First-principles data

- amorphous SiO2 with 4.1 OH per nm², reaction O-H* + HfCl4 → O-HfCl3* + HCl at a full inhibitor layer of 1,3-diisopropylimidazol-2-ylidene (bound by IiPr + H* → C9H17N2*; 0.7 per nm²), 1.45 nm² cell: optB88-vdW//r²SCAN+rVV10 (remark: not checked against measurements; one patch of a glass that a learned potential made; the slab has a lower form) apparent barrier (transition state vs. separated reactants) -1.28 eV, activation barrier relative to the adsorbed state 1.08 eV, ETS(inhibited) − ETS(uninhibited), each at its best site -0.59 eV, reaction energy to the adsorbed products, relative to the separated reactants -2.19 eV, energy of the separated products relative to the separated reactants -1.78 eV